r²SCAN gives the (101) surface of Sr2Sb2Te (I4/mmm) (16.6 Å film) an IP of 2.62 eV.
HSEsol predicts that a CaCl₂(101) slab (No. 136) (10.4 Å thick film) has an IP of 8.14 eV.
r²SCAN predicts that a KCuO₂(100) slab (No. 63) (11.2 Å thick film) has an IP of 3.91 eV.
r2SCAN+D3(BJ)-ATM predicts that a Rh2O3(II)-type Ga₂O₃(010) slab (5.0 Å thick film) has an IP of 6.77 eV.
optB88-vdW gives the (001) surface of BaAgI3 (C2/m) (20.3 Å film) an IP of 5.48 eV.
HISS predicts that the (100) surface of Zn2CdTe3 (Cmc21) (13.1 Å film) has an IP of 6.14 eV.
GGA-PBEsol predicts that the (001) face of sanguite (KCuCl₃) (No. 14) (8.6 Å thick film) (remark: not the ground state; doubtful) has an IP of 5.85 eV.
r²SCAN predicts that a FrSnAs(101̄0) slab (No. 186) (7.3 Å thick film) has an IP of 2.81 eV.
HLE16 predicts that a Mg₄CdTe₅(112̄0) slab (No. 160) (4.6 Å thick film) has an IP of 7.11 eV.
HISS predicts that a LaAgSeTe(112̄0) slab (No. 166) (11.8 Å thick film) has an IP of 5.20 eV.
HSE predicts that Zn_Ag in a sheet of Ag₂HfCl₆ (site fraction 1/8) has an IP of 4.37 eV.
HSE predicts that a Cs₂HfCl₄Br₂(001) slab (No. 12) (12.2 Å thick film) has an IP of 7.27 eV.
r2SCAN+D3(BJ) gives a Cd₃Zn₂S₅(100) slab (No. 44) (4.0 Å thick film) an IP of 6.21 eV.
HSEsol predicts that a Cs₂AgAuCl₂Br₄(100) slab (No. 139) (15.1 Å thick film) has an IP of 6.90 eV.
mBEEF predicts that a Li₂TlCl₃(010) slab (No. 71) (7.7 Å thick film) has an IP of 6.81 eV.
r²SCAN gives the (010) surface of Ga6PAs5 (Cm) (11.9 Å film) an IP of 5.20 eV.
DFT-LDA predicts that a Sr₂RuH₆(110) slab (No. 225) (10.6 Å thick film) has an IP of 4.14 eV.
r²SCAN gives a two-dimensional structure of CoS₂O₆F₂ (No. 147) (1-layer) an IP of 6.44 eV.
DFT-LDA predicts that a two-dimensional structure of InClBr₂ (No. 1) (2 monolayers) has an IP of 7.58 eV.
GGA-PBEsol predicts that a Sr₂Bi₂O₂S₃(010) slab (No. 12) (7.9 Å thick film) has an IP of 4.64 eV.
GGA-PBEsol predicts that a NaLiZnSe₂(110) slab (No. 12) (7.6 Å thick film) has an IP of 5.27 eV.
r²SCAN gives a CaMgSi₂P₄(100) slab (No. 82) (9.5 Å thick film) an IP of 5.48 eV.
GGA-PBEsol gives the (11-20) surface of SrHfP2 (R3m) (7.6 Å film) an IP of 3.53 eV.
GGA-PBEsol predicts that a Sr₃Cr₂O₈(100) slab (No. 5) (4.3 Å thick film) has an IP of 2.65 eV.
WC gives a KTlSe₃(110) slab (No. 36) (18.0 Å thick film) an IP of 4.51 eV.
AM05 gives an In₄GaAs₄Sb(010) slab (No. 44) (8.6 Å thick film) an IP of 4.51 eV.
DFT-LDA predicts that a KNO₂(001) slab (No. 14) (6.7 Å thick film) has an IP of 5.17 eV.
r2SCAN+SOC predicts that a monoclinic HfO₂(100) slab (No. 14) (15.1 Å thick film) has an IP of 7.53 eV.
r²SCAN predicts that a Ca₃TaN₃(001) slab (No. 63) (5.1 Å thick film) has an IP of 3.27 eV.
HSE predicts that a CsO₂Cl(100) slab (No. 63) (9.7 Å thick film) has an IP of 5.82 eV.
HSE gives the (110) surface of Ba2EuReO6 (Fm-3m) (6.0 Å film) (remark: not the ground state) an IP of 3.08 eV.
GGA-PBEsol gives an YAlCO(112̄0) slab (No. 166) (3.4 Å thick film) an IP of 3.45 eV.